Within PET-OMat-S (machine-learned potential), a Cd-for-As substitution in K2As2SnS6 [P-3, trigonal] (sublattice concentration 1/6) is found to have a substitutional energy of 0.84 eV.

Within PBEsol, a (11-20)-oriented film of SrLa (thickness of about 8 Å, with substitution of the outermost Sr by Ba) is found to have a nearest-neighbor distance averaged over all atoms of 3.586 Å, a thickness d from the bottommost to the topmost atom of 6.757 Å and a substituent–host nearest-neighbor distance in the film of 4.006 Å.

Within PBEsol, neutral Sc on the In site in ordered Sc0.6In0.4N [Immm, orthorhombic] (calculated in a cell of 30 atoms) is found to have a mean outward relaxation of the nearest neighbours around the defect of -0.051 Å and a maximum host-atom displacement of 0.065 Å.

Within PBEsol, the (100) surface plane of orthorhombic NiSi [Pnma, orthorhombic] (t_film = 7.7 Å) is found to have a γ_surf of 2.43 J/m².

The (0001) surface plane of hexagonal Na3Bi [P63/mmc, hexagonal] (t_film = 4.8 Å) was studied in LDA, where its ionization potential (IP) equals 2.95 eV.

Within PBE, W3Fe3Ge2 [Pmmm] is found to have a total magnetic moment per atom of 0.73 μ_B/atom.

Within LDA, a two-dimensional (2D) nanosheet of SnPtS2Se2 is found to have an electron effective mass of 0.49 m₀.

Within PBEsol, a P-for-Si substitution in B2 RuSi (sublattice concentration 1/16) is found to have a substitutional energy of 0.90 eV.

BiVS2Se2 [Pm, monoclinic] was studied in vdW-DF-C09 (remark: doubtful: it includes the strain energy of another functional's geometry), where its formation energy equals -0.56 eV/atom.

Within HSE06@PBE, the (001) surface plane of Na3AsS4 [I-43m, cubic] (t_film = 17.5 Å) is found to have an E_vac − E_CBM of 3.98 eV.

Within TPSS, a sheet of InGaSe2 is found to have an ionization potential (IP) of 5.96 eV.

Within LDA, a two-dimensional (2D) nanosheet of MoSeTe (remark: doubtful) is found to have an E_vac − E_CBM of 3.62 eV.